DFT results

Formula & Symmetry & Theory & Result \\
\hline
KPuVBr6 & P-31c & r²SCAN+U+rVV10 & Pu spin moment magnitude (with SOC) 4.65 μ_B; V spin moment magnitude (with SOC) 2.59 μ_B; spin contribution to the total magnetic moment with SOC 7.86 μB per formula unit \\
orthorhombic Ir$_3$Cr & Pmmn & r²SCAN & Cr spin moment magnitude (with SOC) 2.19 μ_B; Ir spin moment magnitude (with SOC) 0.20 μ_B \\
Sr2YBiCu2O7 & Ima2 & r²SCAN & Cu spin moment magnitude (with SOC) 0.50 μ_B \\
monoclinic WSnF$_5$ & C2/c & r²SCAN+U & W spin moment magnitude (with SOC) 1.49 μ_B \\